Computed values

[DD-r2SCAN] zinc-blende GaSb in F-43m, Sc on Ga's site, in its lowest form at each charge (remark: not checked against measurements): principal value of the isotropic elastic dipole tensor, P, for q = 0 (positive = expansive) = 5.3 eV
[r2SCAN meta-GGA] zinc-blende gallium phosphide, Sc-on-Ga substitution (ScGa), in its lowest form at each charge (remark: not checked against measurements): principal value of the isotropic elastic dipole tensor, P, for q = 0 (positive = expansive) = 6.4 eV
[HSE06 hybrid DFT] cubic zinc selenide, Se vacancy (VSe), in its lowest form at each charge (remark: not checked against measurements): diagonal component of the isotropic elastic dipole tensor, P11 = P22 = P33 (charge state +2, EF at VBM, positive for lattice expansion) = 9.6 eV